Simulation summary

Hg3CdTe4 (P-43m, cubic) / DFT-PBEsol / ΔH_mix relative to HgTe (F-43m) and CdTe (F-43m) 3.278 meV atom⁻¹